We ran SCAN on Hf6ZnBi2 [P-62m, hexagonal] (remark: doubtful: it includes the strain energy of another functional's geometry) and found that its energy of formation is -0.2 eV per atom.

When KSrGeO3F [P-6m2, hexagonal] is calculated with SevenNet-0 (machine-learned potential), the energy of formation is -2.2 eV per atom.

When HgAlSbSe [R3m, rhombohedral] is calculated with DFT (r2SCAN), the energy of formation is -0.3 eV per atom.

We ran BEEF-vdW on LaTaN2O [P4mm, tetragonal] and found that its energy of formation is -1.9 eV per atom.